Simulation summary

Sr39LaCu15CdO64 (C2) by r2SCAN+U -> D_calc 5.48 g/cm^3, decomposition energy (negative if stable) 48 meV per atom
CdBe4Te5 (I-4m2) by r2SCAN+rVV10 -> D_calc 5.31 g/cm^3, decomposition energy (negative if stable) 34 meV per atom, energy of cohesion 3.38 eV atom⁻¹
trigonal In2K2Pt7Sn6 (P-3m1) by r2SCAN+rVV10 -> D_calc 9.59 g/cm^3, decomposition energy (negative if stable) 65 meV per atom, energy of cohesion 4.66 eV atom⁻¹, DOS at the Fermi level 0.42 per eV per atom
simple hexagonal Sn by r2SCAN+rVV10 -> D_calc 7.29 g/cm^3, energy of cohesion 3.39 eV atom⁻¹, DOS at the Fermi level 0.464 per eV per atom [observed: Sn (tetragonal, I41/amd): cohesive energy 3.14 eV per atom; Sn (white tin, I41/amd): density 7.3 g/cm³ (293 K)]
orthorhombic SbSeSi4TiZr2 (Amm2) by r²SCAN -> D_calc 5.68 g/cm^3, decomposition energy (negative if stable) 19 meV per atom, energy of cohesion 5.21 eV atom⁻¹, DOS at the Fermi level 0.21 per eV per atom
HfZr3C4 (R-3m) by r²SCAN -> D_calc 8.03 g/cm^3, decomposition energy (negative if stable) 2 meV per atom, energy of cohesion 7.76 eV atom⁻¹, DOS at the Fermi level 0.12 per eV per atom
CsHf2Te3Se (P21/m) by r2SCAN+rVV10 -> D_calc 6.36 g/cm^3, decomposition energy (negative if stable) 17 meV per atom, energy of cohesion 4.67 eV atom⁻¹, DOS at the Fermi level 0.36 per eV per atom
monoclinic Ca2GaO6Sb (P2_1/c) by r2SCAN+rVV10 -> D_calc 5.38 g/cm^3, decomposition energy (negative if stable) -16 meV per atom, energy of cohesion 5.30 eV atom⁻¹
orthorhombic C4GaNb6 (Cmcm) by r²SCAN -> D_calc 7.85 g/cm^3, decomposition energy (negative if stable) 19 meV per atom, energy of cohesion 7.18 eV atom⁻¹, DOS at the Fermi level 0.35 per eV per atom
Be15NiSe16 (C2/m) by r2SCANh -> D_calc 4.59 g/cm^3, decomposition energy (negative if stable) 496 meV per atom
orthorhombic Ni5Si2Y (Immm) by r²SCAN -> D_calc 6.95 g/cm^3, decomposition energy (negative if stable) 34 meV per atom, energy of cohesion 5.17 eV atom⁻¹, DOS at the Fermi level 0.48 per eV per atom
tetragonal PtTe (P4/nmm) by r2SCAN+rVV10 -> D_calc 11.91 g/cm^3, energy of cohesion 4.45 eV atom⁻¹, DOS at the Fermi level 0.557 per eV per atom
Pd16SiBi7 (I4/mmm) by r²SCAN -> D_calc 12.13 g/cm^3, energy of cohesion 3.84 eV atom⁻¹, DOS at the Fermi level 0.39 per eV per atom
orthorhombic Ag2Nb (Cmme) by r²SCAN -> D_calc 9.75 g/cm^3, decomposition energy (negative if stable) 61 meV per atom, energy of cohesion 3.99 eV atom⁻¹, DOS at the Fermi level 0.43 per eV per atom
hexagonal AgLa3S7Sn (P6_3) by r2SCAN+rVV10 -> D_calc 5.09 g/cm^3, decomposition energy (negative if stable) -8 meV per atom, energy of cohesion 5.18 eV atom⁻¹ [observed: density 5.158 g/cm³ (hexagonal, calculated from lattice parameters)]
CaTi3O7 (P21/m) by r²SCAN -> D_calc 3.77 g/cm^3, decomposition energy (negative if stable) 10 meV per atom, energy of cohesion 6.65 eV atom⁻¹
CsTaO3 (P21/c) by r2SCAN+rVV10 -> D_calc 6.47 g/cm^3, decomposition energy (negative if stable) 6 meV per atom, energy of cohesion 6.42 eV atom⁻¹
MgAl2As2 (P63/mmc) by r²SCAN -> D_calc 3.55 g/cm^3, DOS at the Fermi level 0.028 per eV per atom
rhombohedral AuCNb2 (R-3m) by r²SCAN -> D_calc 10.93 g/cm^3, decomposition energy (negative if stable) 8 meV per atom, energy of cohesion 6.44 eV atom⁻¹, DOS at the Fermi level 0.46 per eV per atom
tetragonal BiPd2Pt5 (I4/mmm) by r2SCAN+rVV10 -> D_calc 18.12 g/cm^3, energy of cohesion 5.33 eV atom⁻¹, DOS at the Fermi level 0.901 per eV per atom
Y5As4Te (Immm) by r2SCAN+rVV10 -> D_calc 5.72 g/cm^3, decomposition energy (negative if stable) 16 meV per atom, energy of cohesion 5.46 eV atom⁻¹, DOS at the Fermi level 0.19 per eV per atom
Zr2MoMnGe2 (P-4m2) by r²SCAN -> D_calc 7.61 g/cm^3, decomposition energy (negative if stable) 73 meV per atom, energy of cohesion 5.27 eV atom⁻¹, DOS at the Fermi level 0.55 per eV per atom
trigonal Hf5I36Mg6Pt (P321) by HSEsol -> D_calc 5.23 g/cm^3, decomposition energy (negative if stable) 1 meV per atom
trigonal Ba3S2Te (P-3m1) by r2SCAN+rVV10 -> D_calc 4.66 g/cm^3, decomposition energy (negative if stable) 27 meV per atom, energy of cohesion 4.87 eV atom⁻¹